{"compound": "RbSrRhF6", "space_group": "F-43m", "method": "PBEsol", "effective mass of electrons [m0]": 1.83}
{"compound": "Sr4SeTe3", "space_group": "Cmmm", "system": "+1.2% uniaxial strain along [100]", "method": "PBEsol+D3", "remark": "doubtful", "effective mass of electrons [m0]": 0.36}
{"compound": "GePoTe", "space_group": "P21/m", "method": "rMS-RPBEl", "calculated band gap Eg [eV]": 0.00}
{"compound": "Ba4CrCuF12", "space_group": "No. 12", "method": "r2SCAN", "atomic volume [Å³/atom]": 15.6}
{"compound": "ordered PbS0.25Se0.5Te0.25", "space_group": "No. 160", "system": "R3m order with 10% unlike pairs", "method": "GFN1-xTB (tight binding)", "atomic volume [Å³/atom]": 26.3}
{"compound": "EuAu3Ga", "space_group": "I4mm", "method": "PBEsol", "magnetization M [μ_B/atom]": 1.39}
{"compound": "Tl2FeSe2", "space_group": "Ibam", "system": "on the lattice of K2FeSe2", "method": "r2SCAN", "largest single-site spin moment (m_max) [μ_B]": 3.407}
{"compound": "Ba2Lu4O9Sr", "space_group": "No. 155", "system": "at 20 GPa", "method": "PBEsol", "remark": "doubtful", "effective mass of electrons [m0]": 2.51}